DFT results

Within r2SCAN+rVV10, a surface Ti atom (bonded to 8 Si, and to N of the adsorbate; 0.2 Å above the adsorbate-free surface's top heavy atom; one of 2 alike) beside intact adsorbed SiH2(NEt2)2 on clean C54 TiSi2(001) surface (at a coverage of 0.64/nm²) (remark: the thin slab distorts; the surface is metastable, as it has a lower form; partly dissociated, with a bond stretched by over 18%) is found to have a length of the shortest titanium–silicon bond of 2.63 angstrom, a length of the longest titanium–silicon bond of 2.87 angstrom and a distance from surface Ti to the bonded N atom of the adsorbate of 2.20 angstrom.